barium aluminum niobate (Ba2AlNbO6) (Fm-3m)
functional: DFT-PBEsol
remark: doubtful
directionally averaged hole effective mass (harmonic mean): 1.197 mₑ

caesium tellurate (Cs2TeO4) (I4/mmm)
functional: DFT (LDA)
directionally averaged hole effective mass (harmonic mean): 1.637 mₑ

SnHg2TeSSe (P2_1)
functional: DFT-PBEsol
directionally averaged hole effective mass (harmonic mean): 0.554 mₑ

ordered P2Se0.25S0.75 (P1)
functional: rVV10
remark: doubtful: the gap is so narrow that the bands may be inverted
directionally averaged hole effective mass (harmonic mean): 0.589 mₑ

Sc2Hf2O7 (Fd-3m)
functional: SCAN+rVV10
remark: doubtful
directionally averaged hole effective mass (harmonic mean): 0.787 mₑ

Sn3SbO4F3 (R3)
functional: DFT (LDA)
directionally averaged hole effective mass (harmonic mean): 1.960 mₑ

SrHfF6 (R-3m)
functional: DFT-PBEsol
remark: doubtful
directionally averaged hole effective mass (harmonic mean): 2.920 mₑ

Ca2TiPbO6 (Fm-3m)
functional: DFT-r2SCAN
remark: doubtful
directionally averaged hole effective mass (harmonic mean): 1.174 mₑ

Mg4ZnCdSe6 (P1)
functional: DFT-r2SCAN
directionally averaged hole effective mass (harmonic mean): 0.482 mₑ
polycrystalline shear modulus in the Voigt-Reuss-Hill approximation: 18.59 GPa
VRH-averaged elastic modulus E: 49.83 GPa
highest Gamma-point phonon wavenumber of the calculated cell: 300.7 cm^-1
energy relative to the composition-weighted average of Mg2CdSe3 and Mg2ZnSe3 in their Cc forms: 2.807 meV atom⁻¹
Poisson's ratio (Voigt–Reuss–Hill average): 0.340

ScTaN2O (Fmm2)
functional: DFT-PBEsol
remark: doubtful
directionally averaged hole effective mass (harmonic mean): 1.314 mₑ

LaAuOS (Cmme)
functional: TPSS
directionally averaged hole effective mass (harmonic mean): 0.305 mₑ

In2Al2PSb3 (P-4m2)
functional: DFT (LDA)
directionally averaged hole effective mass (harmonic mean): 0.110 mₑ

Mg2Cd3ZnTe6 (P-4m2)
functional: DFT-r2SCAN
directionally averaged hole effective mass (harmonic mean): 0.323 mₑ

Pb3ZnSTe3 (R3m)
functional: DFT-r2SCAN
directionally averaged hole effective mass (harmonic mean): 0.458 mₑ

Mg2Si2AsP3 (C2)
functional: DFT-PBEsol
directionally averaged hole effective mass (harmonic mean): 0.310 mₑ
polycrystalline shear modulus in the Voigt-Reuss-Hill approximation: 30.52 GPa
VRH-averaged elastic modulus E: 80.23 GPa
highest Gamma-point phonon wavenumber of the calculated cell: 474.1 cm^-1
energy relative to the composition-weighted average of MgSiP2 and MgSiAs2 in their I-42d forms: 2.317 meV atom⁻¹
Poisson's ratio (Voigt–Reuss–Hill average): 0.315

Rb3PSe4 (I-43m)
functional: BEEF-vdW
directionally averaged hole effective mass (harmonic mean): 1.607 mₑ
single-crystal elastic constant C11: 27.73 GPa
single-crystal elastic constant C12: 5.00 GPa
single-crystal elastic constant C44: -3.09 GPa

SrMgNBr (R-3m)
functional: DFT-r2SCAN
directionally averaged hole effective mass (harmonic mean): 0.989 mₑ

ScIn3Se6 (R3m)
functional: mBEEF
directionally averaged hole effective mass (harmonic mean): 0.657 mₑ

titanium orthosilicate (TiSiO4) (P2/c)
functional: DFT-PBEsol
remark: doubtful
directionally averaged hole effective mass (harmonic mean): 1.627 mₑ

Cu2InGaSe3S (P1)
functional: DFT-r2SCAN
directionally averaged hole effective mass (harmonic mean): 0.260 mₑ

Sr2ZnBiAs (Cmc2_1)
functional: EV93
remark: doubtful: the gap is so narrow that the bands may be inverted
directionally averaged hole effective mass (harmonic mean): 0.145 mₑ

TiAuAl (F-43m)
functional: DFT-r2SCAN
remark: doubtful: two programs disagree under PBEsol
directionally averaged hole effective mass (harmonic mean): 1.625 mₑ

In2SSe2 (I4_1md)
functional: optB86b-vdW
directionally averaged hole effective mass (harmonic mean): 0.463 mₑ

ScLu2AlO6 (C2/m)
functional: DFT-r2SCAN
directionally averaged hole effective mass (harmonic mean): 1.269 mₑ

RbKAuAs (P2_1/m)
functional: SG4
remark: doubtful
directionally averaged hole effective mass (harmonic mean): 1.544 mₑ

Li2ZnGeTe4 (I-42m)
functional: PBEsol+D3(BJ)
remark: doubtful
directionally averaged hole effective mass (harmonic mean): 0.278 mₑ

Ag2InScSe3S (P1)
functional: r2SCAN+SOC
remark: doubtful
directionally averaged hole effective mass (harmonic mean): 0.819 mₑ

K2Sb2STe2Se (P1)
functional: DFT-PBEsol
directionally averaged hole effective mass (harmonic mean): 0.430 mₑ
polycrystalline shear modulus in the Voigt-Reuss-Hill approximation: 6.08 GPa
VRH-averaged elastic modulus E: 15.87 GPa
Poisson's ratio (Voigt–Reuss–Hill average): 0.305
isotropic aggregate VP: 2.283 km s⁻¹

CsCaSb (P4/nmm)
functional: TASK
directionally averaged hole effective mass (harmonic mean): 3.015 mₑ

RbAgS (P-6m2)
functional: DFT-r2SCAN
directionally averaged hole effective mass (harmonic mean): 0.393 mₑ

SnPAsO6 (P312)
functional: DFT-PBEsol
directionally averaged hole effective mass (harmonic mean): 0.549 mₑ
polycrystalline shear modulus in the Voigt-Reuss-Hill approximation: 63.18 GPa
VRH-averaged elastic modulus E: 164.4 GPa
single-crystal elastic constant C11: 308.0 GPa
single-crystal elastic constant C12: 120.7 GPa

ZrTiSe3S3 (Pm)
functional: HSE06+D3(BJ)
directionally averaged hole effective mass (harmonic mean): 0.480 mₑ
energy relative to the composition-weighted average of ZrTiS6 and ZrTiSe6 in their Pm forms: 7.851 meV atom⁻¹